First-principles data

crystal	symmetry	case	method	remark	result	measured
Pb₂Cs₄Cl₄IBr₃	Amm2	-	vdW-DF-C09	-	directionally averaged hole effective mass (harmonic mean) 0.441 m₀	-
Si₂CN₄	Aea2	+1% uniaxial strain parallel to [010]	GFN1-xTB (tight binding)	doubtful	directionally averaged hole effective mass (harmonic mean) 2.699 m₀	-
NaO	P63/mmc	-	PBEsol+D3(BJ)	doubtful	directionally averaged hole effective mass (harmonic mean) 1.954 m₀	-
AuCsBr₂	P4/nmm	-	optB88-vdW	-	directionally averaged hole effective mass (harmonic mean) 1.290 m₀	-
C₂₆H₂₆S₂	P-1	-	SCC-DFTB+LJ (tight binding)	-	directionally averaged hole effective mass (harmonic mean) 4.237 m₀	-
TaLi₇O₆	R3	ε_biax = -0.5% in the (10-10) plane	LDA	doubtful: the differences between the cells may be largely numerical noise or rounding	directionally averaged hole effective mass (harmonic mean) 1.164 m₀	-
MoCaO₄	I4₁/a	under 16 GPa	SCAN	doubtful	directionally averaged hole effective mass (harmonic mean) 2.827 m₀	-
XeC₂O₄F₂	C2/m	under 1.5 GPa	v2-sregTM	doubtful	directionally averaged hole effective mass (harmonic mean) 3.683 m₀	-
PdZr₂S₆	P-1	same cell size and shape as Ti₂PdS₆	MS-B86bl	doubtful: the gap is so narrow that the bands may be inverted	directionally averaged hole effective mass (harmonic mean) 0.727 m₀	-
orthorhombic Bi₂Se₃	-	-1.5% uniaxial strain parallel to [010]	r2SCAN	-	directionally averaged hole effective mass (harmonic mean) 0.813 m₀; energy difference ΔE with respect to the unstrained lattice 1.333 meV per atom; uniaxial stress σ (positive in tension) -0.962 GPa	unstrained Bi2Se3 (R-3m): hole mass 0.125 m_e
delafossite AgInO2	R-3m	-1% biaxial strain in the (11-20) plane	LDA	doubtful: the gap is so narrow that the bands may be inverted	directionally averaged hole effective mass (harmonic mean) 0.926 m₀	-
AgYF4	P4/mmm	-	HSE06	doubtful	directionally averaged hole effective mass (harmonic mean) 6.559 m₀	-